Rb2AcOsO6 in Fm-3m, Ba substituting for Rb, 1 in 8; PBEsol; substitution energy -2.69 eV